We ran r²SCAN+rVV10 on Bi2OCl2F2 [C2/m] and found that its density is 7.19 g/cm³, its energy above competing phases is 38 meV/atom and its cohesive energy is 3.62 eV/atom. We ran r²SCAN on VThGe [P4/nmm] and found that its density is 9.13 g/cm³, its energy above competing phases is 101 meV/atom, its cohesive energy is 5.34 eV/atom and its states at Fermi level is 0.76 per eV per atom. When MgMn2F6 [P42/mnm] is calculated with r²SCAN+U, the density is 3.70 g/cm³. We ran r²SCAN+rVV10 on MoKrI3 [Pmma] and found that its density is 4.90 g/cm³, its energy above competing phases is 8 meV/atom and its cohesive energy is 2.39 eV/atom. We ran r²SCAN on Rb2LiAsO4 [Cmc21] and found that its density is 3.93 g/cm³, its energy above competing phases is -8 meV/atom and its cohesive energy is 4.11 eV/atom. When Ba2Mn2CuP3 [P63/mmc] is calculated with r²SCAN, the density is 4.87 g/cm³, the energy above competing phases is 67 meV/atom, the cohesive energy is 3.99 eV/atom and the states at Fermi level is 0.09 per eV per atom. When AlLiSi2N4 [Pc] is calculated with r²SCAN, the density is 3.13 g/cm³, the energy above competing phases is 2 meV/atom and the cohesive energy is 5.60 eV/atom. We ran r²SCAN+U on sodium ferrite [Cmc21] and found that its density is 3.61 g/cm³. In the lab, NaFeO2 (phase not stated) shows a density of 4.05 g/cm³. We ran r²SCAN on IrNi2Re2 [P21/m] and found that its density is 17.57 g/cm³, its cohesive energy is 6.37 eV/atom and its states at Fermi level is 0.76 per eV per atom. We ran r²SCAN on MnCaP2 [P21/m] and found that its density is 3.42 g/cm³, its cohesive energy is 3.95 eV/atom and its states at Fermi level is 0.05 per eV per atom. When HgCa2Ge [Fm-3m] is calculated with r²SCAN, the density is 5.82 g/cm³, the energy above competing phases is 9 meV/atom, the cohesive energy is 2.80 eV/atom and the states at Fermi level is 0.038 per eV per atom. We ran r²SCAN+rVV10 on ZnAgF4 [P21/c] and found that its density is 5.80 g/cm³, its energy above competing phases is 19 meV/atom and its cohesive energy is 3.36 eV/atom. When UAsP [P4/nmm] is calculated with r²SCAN, the density is 9.22 g/cm³, the energy above competing phases is -44 meV/atom, the cohesive energy is 4.87 eV/atom and the states at Fermi level is 0.38 per eV per atom. When CmNiOs [Imma] is calculated with r²SCAN, the density is 16.24 g/cm³, the energy above competing phases is 17 meV/atom, the cohesive energy is 5.78 eV/atom and the states at Fermi level is 0.73 per eV per atom. We ran GGA-PBE on Na3SbO3 [P-3] and found that its density is 3.10 g/cm³, its energy above competing phases is 88 meV/atom and its cohesive energy is 3.64 eV/atom. When InCuK4Te4 [I222] is calculated with r²SCAN+rVV10, the density is 3.92 g/cm³ and the cohesive energy is 2.97 eV/atom. When arsenic trioxide [P-3m1] is calculated with GGA-PBE, the density is 5.51 g/cm³, the energy above competing phases is 601 meV/atom and the cohesive energy is 3.66 eV/atom. In experiments on As2O3 (amorphous), the density is 3.7 g/cm³ (vitreous). In experiments on As2O3 (arsenolite, Fd-3m), the cohesive energy is 4.1007 eV per atom (0 K). When MgSc3 [Pm-3m] is calculated with GGA-PBE, the density is 2.74 g/cm³, the energy above competing phases is 62 meV/atom, the cohesive energy is 3.43 eV/atom and the states at Fermi level is 1.63 per eV per atom. When PtBa2H6 [I4/mmm] is calculated with r²SCAN, the density is 5.90 g/cm³, the energy above competing phases is 81 meV/atom and the cohesive energy is 3.23 eV/atom. When double perovskite LuBa2SbO6 (treated as non-magnetic) is calculated with r²SCAN, the density is 7.57 g/cm³ and the cohesive energy is 5.75 eV/atom. When TlNaCs2F6 [Fm-3m] is calculated with r²SCAN+rVV10, the density is 5.71 g/cm³, the energy above competing phases is -65 meV/atom and the cohesive energy is 3.76 eV/atom. We ran r²SCAN+U on iron tetrafluoride [R-3] and found that its density is 2.92 g/cm³ and its energy above competing phases is 45 meV/atom. When NiLi2O2F [C2/m] is calculated with r²SCAN+U, the density is 4.14 g/cm³ and the energy above competing phases is 7 meV/atom. When OsOCl2 [Immm] is calculated with r²SCAN+rVV10, the density is 6.33 g/cm³, the energy above competing phases is -57 meV/atom, the cohesive energy is 4.40 eV/atom and the states at Fermi level is 0.22 per eV per atom.